* Al1 Ti1 (space group P4/mmm), freestanding 3.01-nm-thick (111)-oriented thin film, indices of the four-atom cell, 13 atomic layers: DFT (r2SCAN) (remark: magnetic here, unlike the bulk, perhaps spuriously) relaxed interlayer spacing (layers 1 and 2 from the top) 2.308 Å, relaxed interlayer spacing (layers 2 and 3 from the top) 2.315 Å, relaxed interlayer spacing (layers 3 and 4 from the top) 2.312 Å
* Al1 Nb3 (space group Pm-3n), freestanding 1.01-nm-thick (110)-oriented thin film, 11 atomic layers, both faces Nb-terminated and cut 0.92 Å above the next Al layer: DFT (r2SCAN) (remark: magnetic here, unlike the bulk, perhaps spuriously) relaxed interlayer spacing (layers 1 and 2 from the top) 0.794 Å, relaxed interlayer spacing (layers 2 and 3 from the top) 0.891 Å, relaxed interlayer spacing (layers 3 and 4 from the top) 0.893 Å
* Ni (space group Fm-3m), free-standing 1 nm thick (111) film, 5 atomic layers: DFT (PBEsol) relaxed interlayer spacing (layers 1 and 2 from the top) 1.974 Å, relaxed interlayer spacing (layers 2 and 3 from the top) 1.999 Å, relaxed interlayer spacing (layers 3 and 4 from the top) 1.999 Å
* Si1 Ta2 (space group I4/mcm), freestanding 1.76-nm-thick (101)-oriented thin film, 27 atomic layers, both faces Ta-terminated and cut 0.34 Å above the next Si layer: DFT (r2SCAN) relaxed interlayer spacing (layers 1 and 2 from the top, negative as they have swapped) -0.086 Å, relaxed interlayer spacing (layers 2 and 3 from the top) 0.609 Å, relaxed interlayer spacing (layers 3 and 4 from the top) 1.141 Å